DFT results

When N incorporated on the O sublattice (N(O)) in cubic Ba2CoWO6 (Fm-3m) (16.7% N-doped) is calculated with HSEsol, the net spin magnetic moment per cell is 2.002 μB and the maximum site-projected spin moment is 1.661 μB.
We ran DFT (PBEsol) on monoclinic SiGeO4 (C2) and found that its E_f is -2.2 eV atom⁻¹.
When monoclinic Nb2Al3 (C2/m) is calculated with DFT (r2SCAN), the volume per atom is 17 Å3/atom.
We ran PET-MAD-S 1.6 (machine-learned potential) on a neutral Ge vacancy (V(Ge)) (site 3 of 3) in orthorhombic Si5Ge3Sn2 (Imm2) (30-site supercell, all Δμ = 0 relative to the elemental phases) and found that its formation energy E_f is 3.5 eV.